Calculated properties

DD-PBE0 on HSE06 geometries run on monoclinic ZrO2 [P21/c], La on Zr's site next to a vacancy of O, charge +2, spin 1/2, on the O site with 3 Zr at a mean 2.09 Å, about C1 symmetry, nucleus: Zr with 7 O at 2.04 to 2.62 Å, 2.62 Å from the atom with the most spin (remark: the isotropic part is numerically unsure by about 3 MHz; the isotropic part lacks core polarization) finished: ⁹¹Zr Fermi contact term A_iso = 2.35 MHz